At the r2SCAN on HSE06 geometries level, hydrogen in an interstitial position neighboring titanium replacing aluminum in aluminum nitride (charge -1, spin 1/2, about Cs symmetry, nucleus: Ti with 1 H at 1.73 Å and 4 N at 1.99 to 2.13 Å, part of the defect and with the most spin) (remark: transition-metal guests' couplings missed their lab check; the orbital term is left out, and may be large; in a test radical the isotropic part was over 25% off the all-electron value) shows a dipolar hyperfine constant T for ⁴⁷Ti (A∥ = a_iso + 2T) of -12.6 MHz.